Calculated properties

Calculations on the hafnium-zinc pair (Hf(Al)–Zn(Al)) in wurtzite AlN (space group P6_3mc) (charge -1, spin 1/2, about Cs symmetry, nucleus: Al with 4 N at 1.87 to 1.90 Å, 5.28 Å from the atom with the most spin) with r²SCAN on HSE06 geometries (remark: rough, as it's sensitive to the k-mesh; the isotropic part lacks core polarization) yield an a_iso(²⁷Al) of 22.2 MHz and a ²⁷Al anisotropic hyperfine constant b (A∥ = a + 2b) of 0.99 MHz.